Computed values

When AlAsIn2N2 (Imm2) is calculated with DFT (PBEsol), the density of electronic states g(E) within roughly 0.4 eV on either side of the Fermi level is 0.046 states/eV per atom.

When the Sc_Hf defect in CHfRu3 (Pm-3m) (1/8 substitution) is calculated with r²SCAN+SOC, the density of electronic states g(E) within roughly 0.4 eV on either side of the Fermi level is 0.305 states/eV per atom.

When AuPd3Te8 (C2/m) is calculated with DFT (r2SCAN), the density of electronic states g(E) within roughly 0.4 eV on either side of the Fermi level is 0.488 states/eV per atom.

We ran r²SCAN+SOC on a neutral Ru vacancy (next to 3 Ga and 5 Ti) in Ti2Ru3Ga (P-3m1) (36-atom cell) and found that its density of electronic states g(E) within roughly 0.4 eV on either side of the Fermi level is 0.557 states/eV per atom.

When the Mn_Hf defect (next to 6 Au and 4 Rh) in Au3Hf2Rh (P4mm) (1/8 substitution) is calculated with r²SCAN+rVV10, the density of electronic states g(E) within roughly 0.4 eV on either side of the Fermi level is 0.436 states/eV per atom, the spin polarization P close to the Fermi level is 7.89 %, the cell spin magnetic moment is 4.396 Bohr magnetons and the largest local spin magnetic moment μ_spin is 4.252 Bohr magnetons.

When MnPt8 (I4/mmm) is calculated with DFT (r2SCAN), the density of electronic states g(E) within roughly 0.4 eV on either side of the Fermi level is 1.015 states/eV per atom, the spin polarization P close to the Fermi level is 14.47 % and the largest local spin magnetic moment μ_spin is 4.122 Bohr magnetons.

When the neutral C_i defect in Ba3NaO9Ru2 (P-3m1) (30 atoms/cell) is calculated with DFT (r2SCAN), the density of electronic states g(E) within roughly 0.4 eV on either side of the Fermi level is 0.492 states/eV per atom.

We ran DFT (r2SCAN) on NiRh2Ru7 (P3m1) and found that its density of electronic states g(E) within roughly 0.4 eV on either side of the Fermi level is 1.008 states/eV per atom.

When Ga substituting for Al in CaCuAl (P31m) (1 in 9) is calculated with OFR2, the density of electronic states g(E) within roughly 0.4 eV on either side of the Fermi level is 0.528 states/eV per atom.

We ran LDA+SOC on the Bi_Sn defect in Ru2SnU2 (P4/mbm) (1/6 substitution) and found that its density of electronic states g(E) within roughly 0.4 eV on either side of the Fermi level is 1.834 states/eV per atom.

We ran DFT (PBEsol) on a neutral Pt vacancy in Pt2Pd (I4/mmm) (27-atom cell) and found that its density of electronic states g(E) within roughly 0.4 eV on either side of the Fermi level is 1.500 states/eV per atom.

When the Mn_Cr defect in CrO4Sc (I4_1/amd) (1/6 substitution) is calculated with DFT (PBEsol), the density of electronic states g(E) within roughly 0.4 eV on either side of the Fermi level is 0.390 states/eV per atom, the spin polarization P close to the Fermi level is 85.23 %, the cell spin magnetic moment is 6.886 Bohr magnetons and the largest local spin magnetic moment μ_spin is 1.605 Bohr magnetons.